Simulation summary

Formula, Case, Functional, Remark, Result
reaction Ir(CH2CHCHCH2)(Cp)* → Ir(CH2CHCHCH2)* + (Cp)* on Ir(100), -, harmonic transition-state theory on rev-vdW-DF2, this method missed its lab check on barriers; no saddle was found on the path, "log10 of the forward rate coefficient in s⁻¹ at 200 °C 10.4; log10 of the forward rate coefficient in s⁻¹ at 300 °C 10.9; log10 of the forward rate coefficient in s⁻¹ at 400 °C 11.3; log10 of the reverse rate constant in s⁻¹ at 300 °C, per site at unit coverages -26.7; log10 of the reactive sticking probability at 300 °C 0.0"
reaction Pt(CH3)3(Cp)* → Pt(CH3)2(Cp)* + CH3* on Si-terminated PtSi(011) (axes b < a < c) precovered with 2.5 H per nm², slab area 1.58 × 10⁻¹⁴ cm² per cell, harmonic transition-state theory on r2SCAN+rVV10//rev-vdW-DF2, "the same calculation in rev-vdW-DF2 missed its lab check on clean surfaces' barriers; only an estimate, as no saddle converged; may be too fast, as any rise to the separated fragments isn't counted", log10 of the forward rate coefficient in s⁻¹ at 200 °C 7.7; log10 of the forward rate coefficient in s⁻¹ at 300 °C 8.6; log10 of the forward rate coefficient in s⁻¹ at 400 °C 9.3
step in which surface-bound Al(CH3CH(CH2)CH3)2 and RuCl2(CO)3 react to leave Al(CH3CH(CH2)CH3)2Cl and RuCl(CO)3 bound to the (110) face of RuAl terminated by aluminum and ruthenium, -, harmonic transition-state theory on rev-vdW-DF2, this method missed its lab check on barriers; the saddle has no imaginary mode on a rigid slab, "log10 of the forward reaction rate per site in s⁻¹ at unit coverages and 200 °C 11.0; log10 of the forward reaction rate per site in s⁻¹ at unit coverages and 300 °C 11.2; log10 of the forward reaction rate per site in s⁻¹ at unit coverages and 400 °C 11.4; log10 of the reverse rate constant in s⁻¹ at 300 °C, per site at unit coverages 4.5"
"Ti(N(CH3)2)2(NH3)Cl2(a) → Ti(N(CH3)2)2(NH2)Cl2(a) + H(a) on N,Ti-terminated TiN(100)", -, harmonic transition-state theory on r2SCAN+rVV10//rev-vdW-DF2, the same calculation in rev-vdW-DF2 missed its lab check on barriers, "log10 of the forward rate coefficient in s⁻¹ at 200 °C -0.8; log10 of the forward rate coefficient in s⁻¹ at 300 °C 1.4; log10 of the forward rate coefficient in s⁻¹ at 400 °C 3.0; log10 of the reverse rate constant in s⁻¹ at 300 °C, per site at unit coverages 2.6"
splitting of chemisorbed AlCl3 into adsorbed AlCl2 and a chlorine adatom on Al-terminated NiAl(100), -, harmonic transition-state theory on optB88-vdW//rev-vdW-DF2, the same calculation in rev-vdW-DF2 missed its lab check on barriers, "log10 of the forward rate coefficient in s⁻¹ at 200 °C 10.3; log10 of the forward rate coefficient in s⁻¹ at 300 °C 10.8; log10 of the forward rate coefficient in s⁻¹ at 400 °C 11.2; log10 of the reverse rate constant in s⁻¹ at 300 °C, per site at unit coverages 10.6; log10 of the reactive sticking probability at 300 °C 0.0"
"splitting of surface-bound CH2CN into surface-bound CHCN and one hydrogen adatom on the nickel/silicon-terminated (010) face of NiSi (b the shortest axis, c the longest)", -, harmonic transition-state theory on rev-vdW-DF2, this method missed its lab check on barriers, "log10 of the forward rate coefficient in s⁻¹ at 200 °C 2.2; log10 of the forward rate coefficient in s⁻¹ at 300 °C 4.2; log10 of the forward rate coefficient in s⁻¹ at 400 °C 5.7; log10 of the reverse rate constant in s⁻¹ at 300 °C, per site at unit coverages 6.1"
reaction Rh(Me-amd)(CO)2* → Rh(Me-amd)(CO)* + CO* on Rh(111) precovered with 10.2 Si per nm², "1.57 nm² cell, Me-amd: N,N'-dimethylacetamidinate", harmonic transition-state theory on optB88-vdW//rev-vdW-DF2, "the same calculation in rev-vdW-DF2 missed its lab check on clean surfaces' barriers; the surface itself rearranges; the barrier may be too high, as the path starts above the reactants' lowest state; may be too fast, as any rise to the separated fragments isn't counted", log10 of the forward rate coefficient in s⁻¹ at 200 °C 2.7; log10 of the forward rate coefficient in s⁻¹ at 300 °C 4.4; log10 of the forward rate coefficient in s⁻¹ at 400 °C 5.7
surface reaction Hf(NH3)Cl3(ads) → Hf(HCl)(NH2)Cl2(ads) on HfN(100) with Hf/N termination, -, harmonic transition-state theory on rev-vdW-DF2, this method missed its lab check on barriers, log10 of the forward rate coefficient in s⁻¹ at 200 °C -3.7; log10 of the forward rate coefficient in s⁻¹ at 300 °C -0.8; log10 of the forward rate coefficient in s⁻¹ at 400 °C 1.3; lg(k_rev/s⁻¹) at 300 °C 12.0